Calculated properties

With PET-OMat-S (machine-learned potential), we obtain for Mg2Zn5S5Se2 [Cm] (remark: without LO-TO splitting) a top zone-centre optical mode of 360 1/cm.
With SevenNet-l3i5 (machine-learned potential), we obtain for Re5FeCo4 intermetallic [P4/mmm] (remark: without LO-TO splitting) a top zone-centre optical mode of 311 1/cm.
With PET-OMat-S (machine-learned potential), we obtain for TaNbCo2Ag4 intermetallic [P-4m2] (remark: without LO-TO splitting) a top zone-centre optical mode of 206 1/cm.
Calculations on Be2Cd2Se3Te [C2] with PET-MAD-S 1.6+D3(BJ) (machine-learned potential) (remark: without LO-TO splitting) yield a top zone-centre optical mode of 500 1/cm.
With SevenNet-0 (machine-learned potential), we obtain for MnAu3Cu intermetallic [C2/c] (remark: doubtful: it relaxed to a cell whose proportions differ from the given one's by over 8%; without LO-TO splitting) a top zone-centre optical mode of 180 1/cm.
Calculations on hcp elemental tantalum with PET-OMat-S (machine-learned potential) (remark: without LO-TO splitting) yield a top zone-centre optical mode of 182 1/cm.
With CHGNet 0.3.0+D3(BJ) (machine-learned potential), we obtain for C14H4S12 [P-1] (6 GPa) (remark: without LO-TO splitting) a top zone-centre optical mode of 3178 1/cm.
Calculations on Co4PdFe intermetallic [Pmm2] with DFT (PBEsol) (remark: without LO-TO splitting) yield a top zone-centre optical mode of 266 1/cm.